We ran r2SCAN on r2SCAN+rVV10 geometries on an O atom (bonded to C, and to Cu of the surface) of intact adsorbed benzaldehyde on bare Cu(111) surface (coverage 1.14 per nm²) and found that its atoms-in-molecules (AIM) charge on O in the ground state is -1.18 e, its Bader atomic charge q(O) in the core-hole final state, hole charge counted is -0.76 e and its number of electrons gained by the adsorbate on core-hole formation from Bader analysis, which overestimates the charge transfer is 0.84.